Computed values

Calculations on orthorhombic BeCd2Zn2S5 (Imm2) with DFT-r2SCAN yield a static dielectric constant of 9.0.
With DFT-PBEsol, we obtain for triclinic Ge3Se4O2 (P1) (+1.2% (010) biaxial strain) a static dielectric constant of 13.7.
Calculations on SrCaBi2O6 (R3) (-0.75% biaxial strain in the (10-10) plane) with DFT-r2SCAN yield a static dielectric constant of 21.3.
With DFT-r2SCAN, we obtain for hexagonal AgCuAl2O4 (P-6m2) (-3.6% (0001) biaxial strain, out-of-plane dimension fixed) a static dielectric constant of 10.0.
With DFT-PBEsol, we obtain for CuGaCl4 (I-4) (+2% biaxial strain in the (001) plane, other dimensions held) a static dielectric constant of 5.0.
With DFT-PBEsol, we obtain for BaLa2SnO6 (R3) (+3% uniaxial strain along [0001]) a static dielectric constant of 19.8.
Calculations on tetragonal ScAl4P5 (I-4) with DFT-PBEsol yield a static dielectric constant of 11.5.
With DFT-r2SCAN, we obtain for Sc2S2Te (Immm) (+4.5% biaxial strain in the (100) plane) a static dielectric constant of 22.5.
Calculations on MgB2GeN4 (I-42m) (+1.2% uniaxial strain along [100]) with DFT-r2SCAN yield a static dielectric constant of 11.7.
Calculations on Lu3ScSe3O4 (Amm2) (on the lattice of Lu3ScS3O4) with DFT-r2SCAN (remark: doubtful: the k-mesh, or the interpolation on it, may be too coarse) yield a static dielectric constant of 28.6.
Calculations on Mg3Hf2TiIr3Ga3 (Imm2) (+3.6% biaxial strain in the (001) plane) with DFT-PBEsol (remark: doubtful) yield a static dielectric constant of 38.6.
Calculations on trigonal HgZn5S6 (P3m1) with DFT-PBEsol (remark: doubtful) yield a static dielectric constant of 10.7.
With DFT-PBEsol, we obtain for tetragonal BaMgO2 (P4/nmm) a static dielectric constant of 22.0.
With DFT-PBEsol, we obtain for tetragonal ordered Ge0.25Si0.75C (P-4m2) (-3% [001] uniaxial strain) (remark: doubtful) a static dielectric constant of 10.6.
With DFT-PBEsol, we obtain for orthorhombic Mg2CdSe2Te (Cmc21) (-3% [100] uniaxial strain) a static dielectric constant of 8.6.
Calculations on PtN2 (Pa-3) (+1.5% uniaxial strain along [001]) with DFT-PBEsol yield a static dielectric constant of 20.4.